compound & symmetry & theory & result \\
\hline
Ni3IrTe8 & C2/m & r2SCAN+rVV10 & unscreened Drude ħω_p 3.29 eV; lowest principal unscreened plasma frequency 2.91 eV; lowest plasmon energy 18.77 eV; plasmonic quality factor −ε_1/ε_2 at 633 nm 0.31; solar-weighted absorptance of an optically thick sample 39 %; daylight transmission at 10 nm thickness 26 % \\
NbMn2Ga5 & I4/mmm & r2SCAN & d ln M/d ln V 1.16; bulk modulus 111 GPa \\
Ca3Ag2Sn2P4 & P-3m1 & r2SCAN+rVV10 & formation energy from the elements -0.7 eV atom⁻¹ \\
BaAg3Bi2 & C2/m & r2SCAN+rVV10 & total DOS at the Fermi energy calculated with SOC 0.26 per eV per atom \\